Calculated properties

Within DSH, the neutral H self-interstitial in potassium strontium rhodium hydride KSrRhH6 (space group F-43m) (supercell of 36 atoms) (remark: doubtful) is found to have a computed width of the largest electronic gap close to EF of 2.385 eV.
The (001) surface of intermetallic AgCu (space group P4/nmm) (d_slab = 14.0 Å) was studied in GGA-PBEsol, where its work function Φ equals 4.42 eV.
A Zn-on-Cu substitution in stannite Cu2FeSnS4 (substituted fraction x = 1/8) was studied in r2SCAN meta-GGA (remark: not the ground state), where its net spin magnetic moment per cell equals 15.04 μB and its largest local spin magnetic moment μ_spin equals 3.258 μB.
The (010) surface of yttrium iron nickel germanide Y2FeNiGe4 (space group Amm2) (d_slab = 6.1 Å) was studied in MACE-MPA-0 (machine-learned potential) (remark: doubtful: the cells may differ in a second way, such as a distortion that only some of them made, so their differences needn't come from the stated change), where its surface energy equals 1.19 J/m².